{"formula": "MgCdTe2", "sg": "#1", "case": "ordering with Cm symmetry, 58% of pairs unlike", "xc": "SevenNet-0+D3(BJ) (machine-learned potential)", "energy relative to the ordered Pmc21 structure [meV per atom]": -0.238}
{"formula": "MgZnSe2", "sg": "#8", "xc": "DFT-LDA", "remark": "doubtful: it includes the strain energy of another functional's geometry", "energy relative to the ordered Pmc21 structure [meV per atom]": 7.444}
{"formula": "Ca2Mg2SiGe", "sg": "#8", "xc": "M06-SX", "remark": "doubtful: it includes the strain energy of another functional's geometry", "energy relative to the ordered Pmc21 structure [meV per atom]": 0.022}
{"formula": "Zr2TeSe", "sg": "P21/m", "xc": "N12", "remark": "doubtful: it includes the strain energy of another functional's geometry", "energy relative to the ordered Pmc21 structure [meV per atom]": -39.48}